Calculations on boron replacing gallium paired with manganese replacing gallium in wurtzite gallium nitride in P6$_3$mc (charge 0, spin 2, about C1 symmetry, nucleus: Ga with 4 N at 1.92 to 1.95 Å, 3.2 Å from the atom with the most spin) with DFT-HSE06 (remark: the isotropic part lacks core polarization) yield a principal ⁶⁹Ga hyperfine value (smallest in size) of 10.9 MHz, a principal ⁶⁹Ga hyperfine value (middle in size) of 11.8 MHz and a principal ⁶⁹Ga hyperfine value (largest in size) of 14.0 MHz. Calculations on F on O's site next to Li on Ga's site in β-Ga2O3 in C2/m (charge 0, spin 1/2, on the Ga site with 4 O at a mean 1.84 Å and the O site with 3 Ga at a mean 1.91 Å, about C1 symmetry, nucleus: Ga with 4 O at 1.82 to 1.86 Å, 3.31 Å from the atom with the most spin) with DFT-HSE06 (remark: the isotropic part lacks core polarization) yield a principal ⁶⁹Ga hyperfine value (smallest in size) of -13.9 MHz, a principal ⁶⁹Ga hyperfine value (middle in size) of -15.2 MHz and a principal ⁶⁹Ga hyperfine value (largest in size) of -15.5 MHz. Calculations on tellurium replacing phosphorus paired with a hydrogen interstitial defect in 3C-gallium phosphide (charge +1, spin 1/2, about Cs symmetry, nucleus: Ga with 4 P at 2.34 to 2.38 Å and 1 H at 2.56 Å, 3.92 Å from the atom with the most spin, mean of 2 alike) with DFT-HSE06 (remark: this charge is never the stable one; the isotropic part lacks core polarization) yield a principal ⁶⁹Ga hyperfine value (smallest in size) of 228 MHz, a principal ⁶⁹Ga hyperfine value (middle in size) of 228 MHz and a principal ⁶⁹Ga hyperfine value (largest in size) of 255 MHz.